monoclinic ZrO2 (P21/c, No. 14), Y_Zr defect, total magnetization (μB): 2 for q = +1, 1 for q = 0, metastable minimum for q = 0 by HISS (remark: the same atoms are lower as another defect; such values missed their lab check) -> vertical luminescence energy for conduction-band electron capture, initial defect charge +1 3.70 eV